First-principles data

## monoclinic SnGeSi₆O₁₆ [C2/m]
LDA results
harmonic mean of the directional hole effective masses: 1.297 m_e

## triclinic RbAuIBr₂ [P-1]
PBEsol results
remark: doubtful: the gap is so narrow that the bands may be inverted
harmonic mean of the directional hole effective masses: 0.172 m_e

## monoclinic ScInGa₂B₄N₈ [C2]
PBEsol results
remark: doubtful
harmonic mean of the directional hole effective masses: 1.364 m_e

## rhombohedral rubidium potassium tin oxide (RbKSn₂O₃) [R-3m]
SCAN results
harmonic mean of the directional hole effective masses: 0.221 m_e

## monoclinic Sn₄Se₅S₃ [Cm]
r²SCAN+D3(BJ) results
harmonic mean of the directional hole effective masses: 0.911 m_e

## trigonal Ba₂Sr₃Ta₂Nb₂O₁₅ [P3m1]
PBEsol results
harmonic mean of the directional hole effective masses: 1.440 m_e
G_H: 35.84 GPa
Young's modulus (Voigt–Reuss–Hill average): 98.46 GPa
highest Γ-point phonon frequency of the simulation cell: 860.8 cm-1

## PbSnSTe [R3m]
PBE results
remark: doubtful: the gap is so narrow that the bands may be inverted
harmonic mean of the directional hole effective masses: 0.105 m_e

## trigonal SnGeSi₄ [P3m1]
PBE results
remark: doubtful: the gap is so narrow that the bands may be inverted
harmonic mean of the directional hole effective masses: 0.146 m_e